First-principles data

a-InGaZnO₄ cooled at a rate of 270 × 10¹² K/s, Ga atom (neighbours O at 1.80, 1.81 and 1.84 Å; H at 1.70 Å; nearest metal Zn at 3.02 Å; 1.7 Å from the defect) at an O vacancy holding one H (charge -1; as H on metal; the missing O was bonded to 1 In, 1 Ga and 2 Zn; nearest metals Ga at 1.9 Å, Zn at 2.1 Å, In at 2.3 Å, Ga at 2.4 Å and Zn at 2.5 Å) / LAK ΔSCF on r2SCAN geometries (remark: not checked against measurements; a learned potential made the glass; metals trap two of the electrons, and in HSE06 such forms are almost never as stable as charge +1; without the cell's charged background, about 0.2 eV higher per unit of positive charge) / core-level Ga 2p binding-energy shift (relative to its element's mean in the defect-free film) -0.18 eV
amorphous SiO2 with 4.1 OH per nm², (2,4-dimethylpentadienyl)(ethylcyclopentadienyl)ruthenium adsorbed on a full inhibitor layer of (dimethylamino)trimethylsilane (bound by SiMe3(NMe2) + H* → SiC3H9* + C2H7N; 2.8 per nm²), less one molecule per cell,, 1.45 nm² cell, gas at 10 Pa / transition-state theory on HSE06-D3(BJ)//r2SCAN+rVV10 (remark: not checked against measurements; one patch of a glass that a learned potential made; the slab has a lower form; with estimated vibrations) / log10 of the equilibrium fractional coverage by the intact molecule, ignoring reactions (250 °C) -7.5
Al7BN8 [Cm], Ru on B's site, an ordered alloy, in the growth that favours it most, with chemical potentials relative to the elements of 0 eV for Ru and -1.72 eV for B / r2SCAN with HSE06 band edges (remark: the host itself is unstable; the chemical potentials are unsure; not converged with the cell's size; not checked against measurements) / formation energy with Fermi level in mid gap 1.81 eV
Hf2Si [I4/mcm], off-center O on Si's site / GGA-PBEsol (remark: not checked against measurements) / formation energy relative to that of O's most stable site (extreme Hf-rich limit, where a native defect costs no energy) 0.14 eV / formation energy relative to that of O's most stable site (extreme Si-rich limit, where a native defect costs no energy) 4.18 eV / formation energy relative to that of O's most stable site (chemical potentials midway between their two extremes) 2.16 eV
ditantalum silicide (Ta₂Si) [I4/mcm, no. 140] / GGA-PBEsol (remark: not checked against measurements) / squared Drude plasma energy (along a) 9.80 eV² / squared Drude plasma energy (along c) 15.5 eV²
Fd-3m Si_(1−x)Bi_x with x = 1.56% (7.7×10²⁰ substitutional Bi atoms per cm³), neutral dopants on a regular lattice, r2SCAN cell of the dopant-free crystal, SOC off / HSE06 on r2SCAN geometries (remark: not checked against measurements) / shift of the valence band edge on doping (aligned at the host's cores) -0.017 eV / spectral weight kept by the valence band edge 98 % / share of the valence band edge on Bi 3.5 % / shift of the conduction band edge on doping (aligned at the host's cores) -0.099 eV / spectral weight kept by the conduction band edge 89 % / share of the conduction band edge on Bi 6.1 %
amorphous Ta2O5 with 4.7 OH per nm², reaction O-H* + Ru(dmpd)2 → O-Ru(dmpd)* + Hdmpd (Ru(dmpd)2 = bis(2,4-dimethylpentadienyl)ruthenium), 1.27 nm² cell / rev-vdW-DF2//r2SCAN+rVV10 (remark: not checked against measurements; one patch of a glass that a learned potential made; the slab has a lower form) / reaction energy (from the separated reactants to the separated products) 0.24 eV
short-circuited RuO₂(101)/ZnO(0001)/RuO₂(101) capacitor with a wurtzite film and O-terminated electrodes, 8 cation planes thick, rutile RuO2 strained to fit the film, abrupt single-domain model, planes counted from the interface that the polarization points away from / r2SCAN+rVV10 (remark: not checked against measurements) / mean cation Bader charge in cation plane 1 1.29 e / mean cation Bader charge in cation plane 2 1.27 e / mean cation Bader charge in cation plane 3 1.27 e / mean cation Bader charge in cation plane 4 1.27 e / mean cation Bader charge in cation plane 5 1.27 e / mean cation Bader charge in cation plane 6 1.27 e
bare Cu(111), reaction Ru(dmbd)(CO)3 → Ru(dmbd)(CO)2* + CO* (Ru(dmbd)(CO)3 = tricarbonyl(2,3-dimethylbutadiene)ruthenium) at a full inhibitor layer of ethanol (bound by EtOH → C2H5O* + ½ H2; 4.7 per nm²), less one molecule per cell,, 1.48 nm² cell / r2SCAN+rVV10 (remark: an unconfirmed saddle; the inhibitors move aside, over an unknown barrier) / Bader charge of the reacting Cu atom at the transition state 0.15 e / Bader charge of the reacting Ru atom at the transition state 0.65 e / Bader charge of the reacting C atom at the transition state 0.71 e
hydroxylated m-ZrO₂(1̄11) (4.5 bridging OH nm⁻²), reaction O-H* + O-Zr(NEtMe)3* → (O)2Zr(NEtMe)2* + HNEtMe (later ligand exchange; following O-H* + Zr(NEtMe)4 → O-Zr(NEtMe)3* + HNEtMe; the grafted Zr is bonded to two O of the surface), 1.33 nm² supercell / ωB97M-V//r2SCAN+rVV10 (remark: not checked against measurements; other bonds change too) / reaction energy (to the separated products) 1.66 eV / desorption energy of the gaseous product 0.92 eV
adsorbate-free W(100), one impact of a neutral 15 eV He atom, incident along the normal, on a line that passes 1.45 Å from W at the top and 1.35 Å from W 1.5 Å below the top, slab at 0 K, at the moment of the greatest force on the projectile / PBEsol on r2SCAN geometries (remark: not checked against measurements; one trajectory, not a mean) / potential energy (relative to the slab at rest and the projectile far away) 12.33 eV
amorphous ZrO₂ sandwiched between TiN(001) electrodes with 5.2 additional O atoms/nm², added O atom (bonded to 2 Ti at 1.86 to 2.08 Å and 1 Zr at 1.99 Å; 1.7 Å into the amorphous ZrO2 from the electrode's outer plane) at interstitial O (1.7 Å into the amorphous ZrO2 from the electrode's outer plane) in a stack / LAK ΔSCF on r2SCAN geometries (remark: atoms' shifts narrowly missed their lab check; one small model of the interface; includes a wider rearrangement of the stack; atoms move off their sites; the shift's zero is unsure by a few tenths of an eV) / core-level O 1s binding-energy shift (relative to the mean line 3 to 5.5 Å from the metal in the amorphous ZrO2 without the defect) -0.40 eV
gaseous ZrBr3, name: zirconium tribromide / B2GP-PLYP-D3(BJ)//ωB97X-D3(BJ) (remark: not checked against measurements) / adiabatic ionization energy 7.59 eV / vertical electron affinity 1.26 eV
one K atom on free-standing monolayer 1H-MoS2 with Nb in place of one Mo / HSE06+rVV10 on r2SCAN+rVV10 geometries (remark: not checked against measurements) / barrier to pass through the sheet from where it lands 11.63 eV
layered hexagonal ZnO alloyed with Li and In (4.17% and 4.17% of the cation sublattice, respectively), flat layers imposed, fully relaxed, single Zn₄₄Li₂In₂O₄₈ SQS / r2SCAN+rVV10 / mean Bader charge of Zn 1.31 e / mean Bader charge of Li 0.90 e / mean Bader charge of In 1.89 e / mean Bader charge of O -1.32 e
Sn(NMe2)4 adsorbed on amorphous HfO2 with 6.7 OH per nm², coverage 0.84 per nm², reacted: SnC8H25N4 (with H from the surface, on Hf and O) / RPBE-D3//r2SCAN+rVV10 (remark: not checked against measurements; one small patch, and a learned potential made the glass; other products may be lower) / reactive adsorption energy from the gas (negative if exothermic) -2.05 eV